DFT results

formula	case	functional	remark	areal density of contacts from the film's Zr to the electrode's N [per nm²]	shortest length of contacts from the film's Zr to the electrode's N [Å]	mean length of contacts from the film's Zr to the electrode's N [Å]	areal density of contacts from the film's Zr to the electrode's Zr [per nm²]	shortest length of contacts from the film's Zr to the electrode's Zr [Å]	mean length of contacts from the film's Zr to the electrode's Zr [Å]
a shorted capacitor of polar (Pca21) Hf0.5Zr0.5O2 (001) between ZrN(001) electrodes	8 cation planes thick, ordered alloy, rock-salt ZrN strained to fit the film, abrupt single-domain model, polarization counted from cubic fluorite, at the interface that the polarization points toward	r²SCAN+rVV10	not checked against measurements	3.8	2.34	2.50	15.1	3.17	3.52